DFT results

Ga substituting for Si in atomic layer 1 of the interface between amorphous Ti0.50Si0.50 and Si (site 3, coordinated by 4 Ti and 2 Si, sample 14) was studied in r²SCAN (VASP, unrelaxed), where its segregation energy E_seg from the bulk equals -0.734 eV and its change in electron Schottky barrier height equals 0.0606 eV.
Within PET-MAD (a learned potential), phosphorus diffusion via Si³⁺ → O → Si⁴⁺ at a thick, +2.0%-strained Si(001)–SiO2 interface (model D, crossing 22, Si–O–Si bond angle of 152°) is found to have a formation energy with respect to the atom in crystalline silicon of 3.04 eV and a total-energy change for the migration step of 0.0271 eV.
Within r²SCAN (VASP, on a learned potential's structure, coarse mesh), a Σ5(210) grain boundary in Mo with O for its tight atom is found to have a segregation energy normalised per defect of -3.01 eV and a specific grain-boundary energy of 0.0484 J/m2.
the a-Ti0.50(Si,Ge)0.50/Si0.5Ge0.5 interface (wide sample 3) with S in a cavity of the amorphous film (site 1, surrounded by 1 Ti, 3 Ge and 3 Si atoms) was studied in HSE06+SOC, where its segregation energy E_seg from the bulk equals -2.37 eV and its change in electron Schottky barrier height equals -0.0702 eV.
Within BEEF-vdW (Quantum ESPRESSO), O adsorbed on monolayer Mo on Pd(111) under +1.5% strain is found to have a ΔE_ads(O, θ = 1/4 ML) of -4.25 eV, a ΔE_ads(O, 1/4 → 1/2 ML) of -4.19 eV, an adsorption energy of oxygen on increasing the coverage from 1/2 to 1 ML of -3.72 eV, an adsorbate-induced work function change at 1/4 ML of -0.16 eV and an out-of-plane O vibration frequency at 1/4 monolayer of 463 cm^-1.
Within r²SCAN (VASP, on a learned potential's structure, mesh ang: 32), the Rh Σ3(112) GB with interstitial B at site 1 is found to have a segregation energy normalised per defect of -0.895 eV and a specific grain-boundary energy of 0.146 J/m2.
Within r²SCAN (our DFT code, on a learned potential's structure, mesh ang: 32), a (20-23) grain boundary in Ru with C in hole 3 is found to have a segregation energy normalised per defect of -0.648 eV.
sample 3 of the Si0.5Ge0.5/amorphous Ti0.33(Si,Ge)0.67 junction with Si replaced by In at site 2 of plane 1 (neighbour shell of 1 Ti, 3 Ge and 1 Si) was studied in r²SCAN (VASP, relaxed, force limit: 0.015, k points: 4, spin orbit: False), where its segregation energy E_seg from the bulk equals -1.06 eV, its change in electron Schottky barrier height equals 0.332 eV and its dopant-induced volume change ΔV equals 10.2 Å³.
a Σ17(410) grain boundary in Cu with C in hole 3 and its roomy atom taken out was studied in LDA (SIESTA, unrelaxed, basis: double-ζ polarised), where its grain boundary specific resistivity equals 0.7672 fΩ m².
Within HSE06+SOC, the Sb-on-Si defect in atomic layer 2 (site 4, next to 4 Si atoms) of the Si/amorphous Pt0.50Si0.50 junction, sample 2 is found to have a segregation energy E_seg from the bulk of -1.06 eV and a change in electron Schottky barrier height of -0.376 eV.
Within r²SCAN (VASP, relaxed, arrangements: 3), Si hopping along O-Ge(for Si⁴⁺)-NH(for O) at a Si(110)/SiO2 interface, model D (around 28: Si-O-Si 158° and 135°) at +3.8% strain is found to have a formation energy with respect to the atom in crystalline silicon of 2.49 eV and a total-energy change for the migration step of -0.857 eV.
Within BEEF-vdW (VASP), oxygen adsorbed on Hf(0001) is found to have a ΔE_ads(O, θ = 1/4 ML) of -5.89 eV, a ΔE_ads(O, 1/4 → 1/2 ML) of -5.76 eV, an adsorption energy of oxygen on increasing the coverage from 1/2 to 1 ML of -5.24 eV, an adsorbate-induced work function change at 1/4 ML of -0.13 eV and an out-of-plane O vibration frequency at 1/4 monolayer of 427 cm^-1.
a (11-22) boundary between ruthenium grains with interstitial oxygen impurities in cavities 1 and 2 was studied in PET-MAD (a learned potential), where its segregation energy normalised per defect equals -0.556 eV, its specific grain-boundary energy equals -0.217 J/m2 and its excess volume V_ex equals 0.808 angstrom.
a (10-13) grain boundary in Ru with C in hole 1 and S for its roomy atom and C for its tight atom, in a 2-fold cell was studied in PET-MAD (a learned potential), where its segregation energy normalised per defect equals 0.136 eV and its excess volume V_ex equals 0.812 angstrom.
In for Si in plane 2 (site 1, with 4 Si as neighbours) at a contact of amorphous Ti0.33Si0.67 on Si, sample 3 was studied in PET-MAD (a learned potential, unrelaxed), where its segregation energy E_seg from the bulk equals 0.0237 eV.
O2 on monolayer copper supported on rhodium (111) with 1/2 monolayer of adsorbed oxygen was studied in PET-MAD (a learned potential), where its E_a for O2 dissociation equals 0.00 eV and its dissociative chemisorption energy ΔE_diss of O2 equals -1.49 eV.
Within PET-MAD (a learned potential), a Σ11(113) grain boundary in Cu with substitutional B at the loose site is found to have a segregation energy normalised per defect of -0.838 eV, a specific grain-boundary energy of -0.924 J/m2 and an excess volume V_ex of 0.455 angstrom.
Within a tunnelling model on HSE06+SOC, Ga_Si at the a-Ti0.50(Si,Ge)0.50/Si0.5Ge0.5 contact (sample 4, plane 3, site 1, neighbours: 3 Ge, 1 Si) is found to have a log10(ρc [Ω·cm²]) of -9.13.
Within the mean of r²SCAN and BEEF-vdW, oxygen adsorbed on Th(111) is found to have a ΔE_ads(O, θ = 1/4 ML) of -5.42 eV, a ΔE_ads(O, 1/4 → 1/2 ML) of -5.37 eV, an adsorption energy of oxygen on increasing the coverage from 1/2 to 1 ML of -5.38 eV, an out-of-plane O vibration frequency at 1/4 monolayer of 350 cm^-1 and an energy change on swapping the surface and subsurface layers under oxygen of 0.00 eV atom⁻¹.
Within PET-MAD (a learned potential), Si(110)/SiO2 interfacial Tl migration (charge +1, path Si⁰-Si³⁺-O, model C, entry no. 9, r(Si-Si) = 2.34 Å, θ(Si-O-Si) = 134°) is found to have a total-energy change for the migration step of 1.95 eV and a diffusion barrier of 1.95 eV.
chemisorbed O on 1 ML of Pt on Ag-covered Au(111) was studied in r²SCAN (our DFT code), where its ΔE_ads(O, θ = 1/4 ML) equals -1.78 eV, its ΔE_ads(O, 1/4 → 1/2 ML) equals -0.948 eV, its adsorption energy of oxygen on increasing the coverage from 1/2 to 1 ML equals 0.638 eV and its out-of-plane O vibration frequency at 1/4 monolayer equals 409 cm^-1.
a Σ17(410) copper boundary in its second atomic arrangement was studied in LDA (Quantum ESPRESSO, on a learned potential's structure), where its specific grain-boundary energy equals 1.39 J/m2.
Within PET-MAD (a learned potential), oxygen on Ce(111) at +2% strain is found to have a ΔE_ads(O, θ = 1/4 ML) of -6.95 eV, a ΔE_ads(O, 1/4 → 1/2 ML) of -6.57 eV, an adsorption energy of oxygen on increasing the coverage from 1/2 to 1 ML of -5.45 eV and an out-of-plane O vibration frequency at 1/4 monolayer of 178 cm^-1.
Within HSE06 (CP2K, on a learned potential's structure), the B jump in charge state +1 along Si(0)–Si(III)–S (O replaced by S) at the SiO2/Si(110) interface (structure E, entry 1, Si–Si = 2.34 Å, Si–O–Si = 115°) strained by -3.0% is found to have a total-energy change for the migration step of -0.208 eV and a diffusion barrier of 0.7 eV.